Calculated properties

crystal; symmetry; functional; result
LiTaNF3; P1; r2SCAN+D4; calculated band gap 3.63 eV
Ba2Sn; Fm-3m; hybrid DFT (HSE06); "electronic permittivity 9.02; lowest optical vibration at Γ 77 cm⁻¹; highest vibration at Γ, with the longitudinal shift 114 cm⁻¹"